DFT results

Q: What does r2SCAN+DMFT at 600 K, paramagnetic give for Mo2O3 (P21/m)?
A: The DMFT mass enhancement is 1.14, the γ per formula unit (DMFT) is 1.6 mJ/(mol K²), the highest DMFT-calculated instantaneous local moment along the quantization axis is 1.59 Bohr magnetons, the largest dynamically screened local magnetic moment along a single axis in the paramagnetic phase (DMFT) is 0.09 Bohr magnetons and the energy gap from paramagnetic DMFT is 0.0 eV.